Calculated properties

When InSbTe2 (space group #12) (under 2 GPa pressure) is calculated with SCAN0, the calculated band gap is 1.17 eV.